DFT results

Compound	Case	Method	Remark	C_Q(¹⁷O) [MHz]
amorphous GaZnO_x (Ga/Zn = 1/1)	O atom (bonded to 1 Ga and 3 Zn; 3.86 Å from the defect) at an O vacancy holding one H (charge -1; as H on metal; the missing O was bonded to 2 Ga and 2 Zn; nearest metals Ga at 1.1 Å, Ga at 1.7 Å, Zn at 2.3 Å, Zn at 2.4 Å and Zn at 3.5 Å)	HSE06 on r2SCAN geometries	such values missed their lab check; a learned potential made the glass; metals trap two of the electrons	4.43
amorphous InZnO_x (In/Zn = 5/1)	O atom (bonded to 4 In; 2.86 Å from the defect) at an O vacancy holding two H (charge +2; as one H on metal and a hydroxyl; the missing O was bonded to 2 In and 1 Zn; nearest metals Zn at 1.9 Å, In at 2.3 Å, In at 2.5 Å, Zn at 2.7 Å and In at 3.4 Å)	LAK on r2SCAN geometries	such values missed their lab check; a learned potential made the glass	3.61